Calculated properties

With rev-vdW-DF2, we obtain for Ta substitution at Mo paired with a neighbouring H adatom, free-standing 2D 2H-MoS2 (remark: the same atoms are lower as another defect; a lower bound, as the guest's own compounds aren't counted; not checked against measurements) a formation energy E_f (q = 0, Mo-rich, μ_Ta from bcc Ta, μ_H from H2 gas) of -0.02 eV and a formation energy E_f (q = 0, S-rich, μ_Ta from bcc Ta, μ_H from H2 gas) of -2.70 eV.
With HSE06 on r2SCAN geometries, we obtain for a Zn atom (bonded to 4 O; 3.41 Å from the defect) at an O vacancy holding one H (charge -1; as H on metal; the missing O was bonded to 2 In, 1 Ga and 1 Zn; nearest metals Ga at 1.7 Å, Zn at 2.6 Å, In at 2.6 Å, In at 3.0 Å and Zn at 3.4 Å) in low-density amorphous InGaZnO4 (4.75 g/cm³) (remark: such values missed their lab check; a learned potential made the glass; it may ionize in a larger cell; metals trap two of the electrons, and in HSE06 such forms are almost never as stable as charge +1; includes a lasting rearrangement of the glass) a ⁶⁷Zn NMR quadrupolar coupling parameter C_Q of 19.5 MHz.
Calculations on an ordered alloy with Ge on 1 of 8 Si sites in Si (elemental silicon) (Fd-3m) (cell formula Si7Ge, SG P-43m, charge 0, shear plane (111), shear direction [11-2], other σ_ij = 0) with DFT (r2SCAN) yield a strain along the plane normal under 21% shear of 0.1 %, a strain along the plane normal under 24.5% shear of 0.0 %, a strain along the plane normal under 28% shear of -0.2 %, a strain along the plane normal under 31.5% shear of -0.5 %, a strain along the plane normal under 35% shear of -1.0 % and a strain along the plane normal under 38.5% shear of -1.4 %.
With a collision-limit estimate on CCSD(T)//PBE0-D3(BJ), we obtain for the gas-phase reaction RuCp(dmpd) → RuCp + dmpd (dmpd: 2,4-dimethylpentadienyl) (remark: not checked against measurements) a log10 of an upper bound on the high-pressure rate constant in s⁻¹ at 200 °C of -38.3, a log10 of an upper bound on the high-pressure rate constant in s⁻¹ at 300 °C of -27.9 and a log10 of an upper bound on the high-pressure rate constant in s⁻¹ at 400 °C of -20.7.
Calculations on an In atom (bonded to 5 O; 2.58 Å from the defect) at an O vacancy (charge +2; the missing O was bonded to 4 In; nearest metals In at 2.0 Å, In at 2.1 Å, In at 2.3 Å, In at 2.6 Å and In at 3.4 Å) in amorphous In-Zn oxide (In:Zn = 2:1) with LAK on r2SCAN geometries (remark: such values missed their lab check, which had only other elements; a learned potential made the glass; the sign means little, as η is near 1) yield a C_Q(¹¹⁵In) of -162 MHz.
Calculations on the 4-formula-unit SrTiO3 perovskite supercell with 1 Ba substituted for Sr ((001) film at +3% biaxial strain, space group Pm, pseudocubic axes a ≤ b, single domain at 0 K and fixed strain) with DFT (PBEsol) (remark: the same calculation in r2SCAN+rVV10 missed its lab check; for one orientation of the dopants; the cell is polar, so this may be a frozen ferroelectric's response; omits the quantum motion that keeps real SrTiO3 non-polar) yield a cross-plane relative permittivity ε_r from the D–E chord between ±1 MV/cm of 66.8, an induced out-of-plane polarisation at a field of 1 MV/cm of 5.82 μC/cm2 and an electrostatic energy density stored at 1 MV/cm along the film normal of 2.87 J/cm³.
With r2SCAN+rVV10, we obtain for wurtzite-structure Al0.75Sc0.25N with 8.33% of its cation sites occupied by Y ((0001) film, -2% biaxial strain, one Al32Sc12Y4N48 SQS) (remark: not checked against measurements) an a lattice parameter of 3.218 Å and a c lattice parameter of 5.142 Å.
Calculations on the reaction O-H* + RuO4 → O-RuO3(OH)* on amorphous SiO2 with 4.1 OH per nm² (1.45 nm² cell) with r2SCAN+rVV10 (remark: this method missed its lab check on barriers; one patch of a glass that a learned potential made; the slab has a lower form) yield a reaction barrier from the adsorbed state of 1.28 eV and an E_TS relative to the separated reactants of 0.64 eV.
With hybrid DFT (HSE06), we obtain for a defect pair of interstitial N and interstitial N (N_i–N_i) in 4H-carborundum (4H polytype, charge +1, spin 1/2, about C1 symmetry, nucleus: N with 2 C at 1.42 to 1.43 Å and 1 Si at 1.67 Å, part of the defect and with the most spin) (remark: this charge is never the stable one) a p-orbital spin population in the atom's PAW sphere of 0.159 electrons.
With ωB97M-V//ωB97X-D3(BJ), we obtain for the gas-phase reaction Al(CH3CH(CH3)O)(CH3)2 + Si(OH)3(Si(OH)3) → Al(Si(OH)3)(CH3)2 + Si(OH)3(OCH(CH3)2) (second reactant: a molecular model of an oxygen vacancy, which is an Si-Si bond; surface modeled: silica) (remark: not checked against measurements; the pair has a much lower bound form, so the molecule may stay on the site instead) a heat of reaction ΔH at 298 K of 22.6 kJ/mol, a reaction Gibbs energy Δ_rG at 100 °C and 1 bar of 17.5 kJ/mol, a reaction Gibbs energy Δ_rG at 200 °C and 1 bar of 16.2 kJ/mol, a reaction Gibbs energy Δ_rG at 300 °C and 1 bar of 14.9 kJ/mol and a reaction Gibbs energy Δ_rG at 400 °C and 1 bar of 13.7 kJ/mol.
With rev-vdW-DF2, we obtain for an ordered monolayer of the carboxylic acid C7HF5O2 (R-COOH → RCOO* + ½ H2, R = pentafluorophenyl) on clean Cu(111) single-crystal surface (2-molecule cell, 3.64 molecules/nm²) (remark: not checked against measurements) a grafting energy per molecule from the vapour onto the ungrafted surface (favourable when negative) of -1.04 eV, a ΔE_rxn per unit area (vs uncoated surface + gas, negative if exothermic) of -3.8 eV/nm² and a substrate work function before coating of 5.05 eV.
Calculations on (CH3)3CN adsorbed on Mo(110) precovered with 9.1 O per nm² (1.75 nm² cell) with rev-vdW-DF2 (remark: this method missed its lab check on clean surfaces; the clean surface's cell may differ in width) yield an E_ads − E_ads(clean surface), positive if weaker of 0.37 eV.
Calculations on Zn-Ta co-doped h-BN-like AlN (16.7% Zn, 8.33% Ta of cation sites), constrained to be planar (zero stress, one Al36Zn8Ta4N48 special quasirandom structure (SQS)) with DFT (r2SCAN) (remark: the same calculation in HSE06 missed its lab check) yield a computed band gap (counting any defect levels) of 0.95 eV.
Calculations on a surface Ti atom (bonded to 8 Si, and to F of the adsorbate; 0.2 Å above the adsorbate-free surface's top heavy atom) beside reacted octafluorocyclobutane (split into F (on Ti), C4F5 (on Ti) and 2 × F (on Si and Ti)) on clean C54-TiSi2(001) slab (coverage 0.64 × 10¹⁴ cm⁻²) with RPBE ΔSCF on r2SCAN+rVV10 geometries (remark: its lab check passed, but had no case like this; the thin slab distorts; the surface is metastable, as it has a lower form; its calibration, in a metal, may not carry over; other products may be lower) yield a Ti 2p3/2 core-level binding energy relative to E_F (calibrated against one experimental peak) of 454.41 eV.
With HSE06 on r2SCAN geometries, we obtain for an H atom (of a hydroxyl; nearest O at 0.974 and 2.25 Å; its O has In at 2.10 Å (which has 5 O), In at 2.23 Å (5 O), In at 2.30 Å (5 O)) at interstitial H (charge -1; as a hydroxyl; nearest metals In at 2.4 Å, In at 2.7 Å, In at 2.7 Å, In at 2.7 Å and In at 2.8 Å) in amorphous In-Zn oxide (In:Zn = 5:1) (remark: such values missed their lab check, which had only other elements; a learned potential made the glass; it may ionize in a larger cell; metals trap two of the electrons, and in HSE06 such forms are almost never as stable as charge +1) a ²H quadrupole coupling C_Q (eQV_zz/h) of 0.272 MHz and an electric-field-gradient (EFG) asymmetry η of 0.04.
Calculations on gaseous OsO2Cl2 (name: dichlorodioxoosmium) with ωB97X-D3(BJ) yield a Hirshfeld charge on Os of 0.66 e, a Hirshfeld charge per O atom of -0.22 e and a Hirshfeld charge per Cl atom of -0.11 e.